DFT results

Compound  Space group  Theory  Volume [Å³/atom]
Ga4P3As  P3m1  HSE06  21.0